Simulation summary

gaseous MgCp2(NMe3) by PBE0-D3(BJ) → min. d(Mg-C) (central atom–ligand) 2.385 Å, longest Mg–C coordination distance at the Mg center 2.471 Å, coordination bond length Mg-N, central atom to ligand 2.479 Å, IAO net atomic charge on the central magnesium atom 1.74 e, QTAIM atomic charge q(Mg) at the central atom 1.73 e
gaseous MgCp⁻, singlet, anion of: (cyclopentadienyl)magnesium by ωB97X-D3(BJ) → shortest center-to-ligand Mg-C distance 2.865 Å, longest Mg–C distance from the central atom to a ligand 2.874 Å